DFT results

Task: estimate the HSE06 result for Si substituting for Al (site 2 of 2) in BaAl4O7 [C2/c] (1 in 8) (remark: doubtful: it includes the strain energy of another functional's geometry).
Answer: substitution energy 3.45 eV

Task: estimate the r2SCAN+SOC result for Te substituting for Sb (site 1 of 3) in In8P5Sb3 [P1] (1 in 6) (remark: doubtful: it includes the strain energy of another functional's geometry).
Answer: substitution energy 0.10 eV

Task: estimate the r²SCAN result for W substituting for Si in Bi2Si3O9 [P63/m] (1 in 6).
Answer: substitution energy 5.11 eV

Q: What does HSE06 give for substitutional Ag on the In site (Ag_In) in La3RuIn [R3c, no. 161] (1 in 6) (remark: doubtful: it includes the strain energy of another functional's geometry)?
A: The substitution energy is 1.02 eV.

Task: estimate the GGA-PBEsol result for substitutional Mn on the Ni site (Mn_Ni) (8-fold site) in Y2Ni3TiGe4 [P-4m2, no. 115] (1 in 12) (remark: doubtful).
Answer: substitution energy 0.64 eV

Q: What does MACE-MPA-0 (machine-learned potential) give for Ir substituting for Ni in Ni3Si [Pm-3m] (1 in 24)?
A: The substitution energy is 0.44 eV.

Task: estimate the OFR2 result for Cd substituting for In in ScZr9In2 [P4/mmm] (1 in 8) (remark: doubtful: it includes the strain energy of another functional's geometry).
Answer: substitution energy 0.72 eV

Task: estimate the r²SCAN result for substitutional As on the Se site (As_Se) (next to 3 Cr and 1 In) in InCr4CoSe8 [I-4m2, no. 119] (1 in 16) (remark: doubtful: it includes the strain energy of another functional's geometry).
Answer: substitution energy 1.06 eV

Q: What does LDA give for substitutional Bi on the Te site (Bi_Te) in AgHg2InTe4 [I-42m, no. 121] (1 in 16) (remark: doubtful: it includes the strain energy of another functional's geometry)?
A: The substitution energy is 1.10 eV.

Q: What does HSE06 give for substitutional Al on the Mn site (Al_Mn) in In2CuMnS4 [I-42m, no. 121] (1 in 4) (remark: doubtful: it includes the strain energy of another functional's geometry)?
A: The substitution energy is 0.79 eV.

Q: What does r²SCAN give for substitutional Si on the Al site (Si_Al) in CaScAu4Al2 [R-3m, no. 166] (1 in 8) (remark: doubtful)?
A: The substitution energy is 0.79 eV.

Task: estimate the r²SCAN result for substitutional Cs on the Ba site (Cs_Ba) in Ba2Pd4CuSn3 [P-4m2, no. 115] (1 in 8).
Answer: substitution energy 2.45 eV